formula, case, theory, remark, "log10 k at 100 °C (high-pressure limit, k in cm³ molecule⁻¹ s⁻¹)", "log10 k at 200 °C (high-pressure limit, k in cm³ molecule⁻¹ s⁻¹)", "log10 k at 300 °C (high-pressure limit, k in cm³ molecule⁻¹ s⁻¹)", "log10 k at 400 °C (high-pressure limit, k in cm³ molecule⁻¹ s⁻¹)"
gas-phase reaction HfCp2Cl2 + Si(NH2)4 → Hf(NH2)CpCl2 + Si(NH2)3(cyclo[CHCHCHCHCH]), second reactant: a molecular model of an amino group; surface modeled: silicon nitride, transition-state theory with Eckart tunneling on r²SCAN-D4//ωB97X-D3(BJ), "not checked against measurements; another of the model's groups binds in the highest saddle, which may lie too low", -32.5, -29.2, -27.1, -25.6